Computed values

DFT (r2SCAN) run on cubic AlAs in F-43m, no. 216, compressed along the [110] axis, cell otherwise free to relax (remark: past the first instability in r2SCAN) finished: shortest Al–As bond length at peak stress among bonds present in the unstrained crystal = 2.38 Å, max. Al-As interatomic distance at max. stress (zero-strain neighbor list) = 2.42 Å